Simulation summary

Bi2Se [P-3m1], +2.4% [11-20] uniaxial strain by PBE+D3(BJ) (remark: doubtful) => density of states within about 0.4 eV of the Fermi level 0.456 states/eV per atom, energy relative to the unstrained cell 2.385 meV/atom
TaWMo2Si8 [I-4m2], (001) plane strained biaxially by +3% by DFT (PBE) (remark: doubtful: the average over energy may be far from the value at the Fermi level itself, and can even change the other way) => density of states within about 0.4 eV of the Fermi level 0.258 states/eV per atom
TiZn2 [P63/mmc], -0.5% [11-20] uniaxial strain by DFT (PBE) => density of states within about 0.4 eV of the Fermi level 0.671 states/eV per atom, spin polarisation near the Fermi level -11.90 %, largest spin moment on one atom 0.895 μB, energy relative to the unstrained cell 0.245 meV/atom, uniaxial stress, positive in tension -0.864 GPa
CuCo2O4 [R3m], +3% uniaxial strain along [0001] by DFT (PBEsol) => density of states within about 0.4 eV of the Fermi level 0.666 states/eV per atom, spin polarisation near the Fermi level -5.85 %, largest spin moment on one atom 2.291 μB, energy relative to the unstrained cell 5.081 meV/atom, uniaxial stress, positive in tension 6.268 GPa
TaWMo4P6 [Pmm2], (010) plane strained biaxially by +1.6% by LAK => density of states within about 0.4 eV of the Fermi level 0.398 states/eV per atom
RuCo2NiSi8 [Pmmm], [010], [100] shear strain component = +3.6% by DFT (PBE) => density of states within about 0.4 eV of the Fermi level 0.347 states/eV per atom
CuRh2O4 [Fd-3m] by DFT (PBE) (remark: doubtful) => density of states within about 0.4 eV of the Fermi level 0.669 states/eV per atom
Mg5In2 [C2/m], (100) plane strained biaxially by +1% by DFT (PBE) => density of states within about 0.4 eV of the Fermi level 0.359 states/eV per atom